DFT results

Formula  System  Functional  Remark  Result
Al substituting for Cu at the asymmetric 37° grain boundary (-4 -3 5)/(-1 0 1) in θ-CuAl2  lowest arrangement found, 1.73 antisite atoms per nm²  LAK + Landauer transport  the same calculation in r2SCAN missed its lab check on pure metals' clean boundaries  specific resistance 0.612 fΩ m²; mean electron reflection probability (incident from the (-4 -3 5) grain) 36.9 %; mean electron reflection probability (incident from the (-1 0 1) grain) 37.2 %; Landauer conductance per area 0.6050 ×10¹⁵ S/m²
Ru substituting for Al at the asymmetric 52.2° grain boundary (3 -4 0)/(2 -11 10) (Σ75) in CsCl-type RuAl  lowest arrangement found, 5.99 antisite atoms per nm²  r²SCAN + Landauer transport  this method missed its lab check on pure metals' clean boundaries; without spin, though a magnetic state lies lower  specific resistance 1.71 fΩ m²; mean electron reflection probability (incident from the (3 -4 0) grain) 69.9 %; mean electron reflection probability (incident from the (2 -11 10) grain) 70.0 %; Landauer conductance per area 0.4088 ×10¹⁵ S/m²
(1 0 -1)/(-3 3 -2) asymmetric GB (θ = 83°) of WSi2 (C11b)  -  r²SCAN + Landauer transport  this method missed its lab check on pure metals' clean boundaries; sensitive to the cell, as the crystal has few channels  specific resistance 30.4 fΩ m²; mean electron reflection probability (incident from the (1 0 -1) grain) 81.7 %; mean electron reflection probability (incident from the (-3 3 -2) grain) 80.7 %; Landauer conductance per area 0.02667 ×10¹⁵ S/m²
the Σ21 (541)[-111] symmetric tilt grain boundary in bcc Ta  -  LAK + Landauer transport  the same calculation in r2SCAN missed its lab check  specific resistance 0.623 fΩ m²; mean electron reflection probability 50.5 %; Landauer conductance per area 0.8092 ×10¹⁵ S/m²